- amorphous In-Ga-Zn oxide (In:Ga:Zn = 3:1:1), O atom (bonded to 2 In, 1 Ga and 1 Zn; 2.88 Å from the defect) at an O vacancy (charge +2; the missing O was bonded to 3 In and 1 Zn; nearest metals Zn at 2.1 Å, In at 2.3 Å, In at 2.4 Å, In at 2.6 Å and Ga at 3.8 Å): r²SCAN (remark: such values missed their lab check; a learned potential made the glass) C_Q(¹⁷O) 3.41 MHz, quadrupolar asymmetry parameter η_Q 0.86
- HfO2(001) (monoclinic, fluorinated, bridging F: 7.6 nm⁻²), C atom (in C2H5O; bonded to 3 H and C) of reacted Si(OEt)4 (split into C6H15O3Si (on Hf and O) and C2H5O (on Hf)), coverage 0.95 per nm²: r2SCAN+rVV10 (remark: one of several forms of this termination; the surface is metastable, as it has a lower form; other products may be lower) bond distance R(C–H) 1.09 Å, interatomic distance between bonded C atoms 1.52 Å, height h above the top non-H atom of the adsorbate-free slab 2.8 Å
- amorphous SiO2 with a surface fluorine density of 4.1 nm⁻², N atom (bonded to 2 H and C, and to Si of the surface; donating an H bond to O) of intact adsorbed (3-aminopropyl)triethoxysilane, coverage 0.69 per nm²: r2SCAN ΔSCF on r2SCAN+rVV10 geometries (remark: not checked against measurements; one small patch, and a learned potential made the glass; the surface is metastable, as it has a lower form) core-level N 1s binding-energy shift (relative to N bonded to 2 H and C in gaseous APTES) 1.70 eV, initial-state part of the N 1s shift (relative to N bonded to 2 H and C in gaseous APTES) 2.94 eV, final-state (screening) part of the N 1s shift (relative to N bonded to 2 H and C in gaseous APTES) -1.24 eV
- (100) HfF4 surface, ligand transfer F* + AlCl(CH3)2 → CH3* + AlFCl(CH3), which hands CH3 to a top Hf atom (originally bonded to 6 F; already with 2 CH3 in place of as many F), 1.52 nm² cell: rev-vdW-DF2//r2SCAN+rVV10 (remark: r2SCAN+rVV10 missed its lab check on barriers; a lower path may exist; the barrier may be largely the molecule's release from another site) activation energy E_a, referenced to the adsorbed state 2.08 eV, TS energy relative to separated reactants 0.82 eV
- SiH4 adsorbed on Ru/Si-terminated CsCl-type RuSi(110) precovered with 7.2 Cl per nm², 0.97 nm² cell: optB88-vdW//rev-vdW-DF2 (remark: the same calculation in rev-vdW-DF2 missed its lab check on clean surfaces; the surface itself rearranges; the layer rearranges into a higher form than its reference, and a lower one may exist; an adsorbed state may be short-lived; it may split as it lands) weakening of adsorption relative to the clean surface (positive if weaker) 0.39 eV
- free-standing (210) slab of antipolar orthorhombic (Pbca) ZrO2 with 8 cation layers, indexed on a 10.1 × 5.3 × 5.1 Å cell, with 3 H2O taken up on each face per 74 Å² cell: LDA on r2SCAN+rVV10 geometries (remark: not checked against measurements; sensitive to the arrangement of H) absolute value of the vacuum-level discontinuity across the film 0.01 eV
- a C vacancy near the interface of SiO2 on the polar faces of 4H-SiC (model 3), 3.2 Å into the 4H-SiC from interface 2, the C face, (000-1), of 4H-SiC against SiO2, at a site bonded to 4 Si: r²SCAN (remark: one site in one model; includes a wider rearrangement of the stack; the carrier is trapped on other atoms nearby; involves a charge that breaks a bond of the interface's own; the same calculation in HSE06 missed its lab check) 0/-2 trap level above the valence band edge of 4H-SiC 2.22 eV
- solid BiNi(thd)2(hfac)3, molecular crystal, space group P-1, 2 formula units per primitive cell, an ordered model of a disordered crystal: rev-vdW-DF2 calculated density 1.794 g/cc
- antipolar orthorhombic (Pbca) HfO2 with Y on 6.25% of the cation sites and Nb on 6.25% of the cation sites, clamped to the polar phase's (001) plane at 0% biaxial strain, in its own lowest orientation, one quasi-random Hf28Y2Nb2O64 cell: r²SCAN (remark: not checked against measurements) ΔE relative to the polar Pca2_1 film -11.9 meV per formula unit
- Cl_O defect in a-In-Ga-Zn-O with a cation ratio of In:Ga:Zn = 1:4:1, mean over sites: HSE06 (relaxed in HSE06) (remark: a learned potential made the glass; not checked against measurements; some of its traps are shallow in r2SCAN, and may ionise in a larger cell) (+1/-1) level's depth below the conduction band minimum -0.44 eV
- HfZrO4 in Pc, Rh(Hf), net spin 1 μB at charge 0 and 0 μB at charge -1: HSE (remark: such energies were too low in their lab check) vertical emission energy for radiative capture of an electron by the defect in charge state 0 2.78 eV, vertical photoionisation energy for electron release from charge state -1 4.59 eV
- reaction SiF2CH3* → CH3* + SiF2* on Si/Ti-terminated C54-TiSi2(131) (axes a < b < c): optB88-vdW//rev-vdW-DF2 (remark: the same calculation in rev-vdW-DF2 missed its lab check) transition-state energy relative to the adsorbed reactant 0.72 eV